Simulation summary

Crystal & Symmetry & Functional & ΔE$_{f}$ [eV per atom] & observed \\
\hline
divanadium pentoxide & P4$_{2}$/m & r²SCAN+D4 & -2.44 & V2O5 (Pmmn): formation enthalpy -373 kcal/mol (298 K) \\
Mg1 O6 Pb1 Te1 & P321 & r2SCAN meta-GGA & -1.54 & - \\
Cs1 Na1 O1 & P2$_{1}$3 & GGA-PBEsol & -1.11 & - \\
actinium sesquioxide & Ia$\bar{3}$ & HSE06 hybrid DFT & -3.42 & - \\
I6 Pb1 Ti1 & P$\bar{3}$m1 & r²SCAN+rVV10 & -0.78 & - \\
K7Sc8SbSe18 & C2/m & r²SCAN+rVV10 & -1.71 & - \\
O1 Si3 Ti5 & P6$_{3}$/mcm & r2SCAN meta-GGA & -1.31 & - \\
Ba7 C36 Ga6 & P$\bar{6}$2m & r²SCAN+rVV10 & -0.20 & - \\